Experiment gives bulk SnTe (NaCl type, Fm-3m) a band gap of 0.3 eV. Within DFT-PBE, a (001) slab of β-stannous telluride (6.3 Å thick layer) is found to have a calculated band gap of 0.52 eV.
CoNiIn2 [P4/mmm] was studied in DFT (LDA), where its energy of formation equals -0.06 eV/atom.
A (100) slab of tantalum tetratelluride [No. 124] (6.6 Å thick layer) was studied in DFT-r2SCAN, where its surface energy equals 0.12 J/m2.
Within revPBE+D3, an isolated sheet of InAlS<sub>3</sub> [No. 8] (2-layer-thick film) (remark: doubtful) is found to have an electron affinity of 5.24 eV.
Within EAM (force field), a (110) slab of FeCo<sub>4</sub> [No. 139] (6.9 Å thick layer) is found to have a surface energy of 2.00 J/m2.
A (11-20) slab of CdZnO<sub>2</sub> [No. 156] (6.9 Å thick layer) was studied in HSE03, where its ionization energy equals 6.65 eV.
Within DFT-PBEsol, a neutral Nb vacancy in HfNb2CN2 [P-3m1] (24-atom cell) is found to have a density of states within about 0.4 eV of the Fermi level of 0.298 states/eV per atom.
A Ta<sub>Ti</sub> (q = 0) center in TaNbTiN<sub>3</sub> [No. 143] (36-atom simulation cell) was studied in DFT-PBEsol, where its density of states within about 0.4 eV of the Fermi level equals 0.212 states/eV per atom.
Within RPBE, the (100) surface of Ta2Se [P4/nmm] (8.4 Å film) is found to have a work function of 3.59 eV.
The (100) surface of SnPb2CGe2 [I-4m2] (6.2 Å film) was studied in DFT-PBEsol, where its work function equals 4.12 eV.
Within DFT-r2SCAN, an Ag<sub>Pt</sub> center in PtHg<sub>2</sub> [No. 123] (sublattice concentration 1/8) is found to have a lattice constant a of 4.804 Å, a lattice constant c of 2.958 Å, a mean distance from the doped site to its 10 nearest neighbours of 2.859 Å and a change in volume per atom of 0.790 %.
Within DFT-PBEsol, Cs<sub>4</sub>IrCuC<sub>4</sub> [No. 164] is found to have a volume of 27.8 Å³/atom.
Within PET-OMAD-S (machine-learned potential), Cd2Sn2AsP3 [C2] is found to have a transverse speed of sound in a polycrystal of 2.389 km/s and an elastic Debye temperature of 268.8 K.
A V<sub>Ge</sub> (q = 0) center (next to 4 Si) in SnSi<sub>2</sub>Ge<sub>3</sub> [No. 156] (24-site supercell, all Δμ = 0 relative to the elemental phases) was studied in PET-OMat-S (machine-learned potential), where its defect formation energy equals 2.47 eV.
A (010) slab of PbGeO<sub>4</sub> (t<sub>film</sub> ≈ 10 Å, surface ∥ parent {110}_tet, S replacing the outermost O) was studied in DFT-PBE, where its mean distance to the nearest neighbour equals 2.029 Å, its height between the outermost atoms equals 10.68 Å and its distance from a replaced site to the nearest atom of the rest of the film equals 2.338 Å.
Within DFT-PBE, a Sn<sub>Ge</sub> (q = 0) center in HfSnGe<sub>2</sub>O<sub>8</sub> [No. 21] (36-site supercell, all Δμ = 0 relative to the elemental phases) is found to have a defect formation energy of -0.12 eV.
When Cs2O (R-3m) is measured, the electron affinity is 0.6 eV (approximate). The (11-20) surface of Cs2O [R-3m] (6.4 Å film) was studied in HSE06@PBE, where its electron affinity equals 1.45 eV.
Within PET-OMat-S (machine-learned potential), SrLaGe4 [P6/mmm] is found to have a volume of 25.4 Å³/atom.
A (010) slab of fergusonite yttrium orthoniobate (16.4 Å thick layer) was studied in r2SCAN+D3(BJ)-ATM, where its ionization energy equals 7.41 eV.
A (110) slab of Fe<sub>2</sub>CoNi [No. 123] (8.1 Å thick layer) was studied in DFT-r2SCAN, where its largest spin moment on one atom equals 3.115 μB.
A (111) slab of vacancy-ordered double perovskite dicesium tin hexaiodide (20.9 Å thick layer) was studied in HSE06@PBE, where its electron affinity equals 5.23 eV.
Within PBE+D3(BJ), a sheet of Ta2PdSe6 [C2/m] (1 layer) is found to have a density of states at the Fermi level of 0.184 states/eV per atom.
Within DFT-r2SCAN, the (0001) surface of beta-MoSi2 [P6222] (8.8 Å film) (remark: doubtful: it includes the strain energy of another functional's geometry) is found to have a surface energy of 2.13 J/m2.
PdNiGeSi [No. 31] was studied in PET-OMat-S (machine-learned potential), where its lowest optical phonon at the zone centre (negative if imaginary) equals 94.40 cm⁻¹.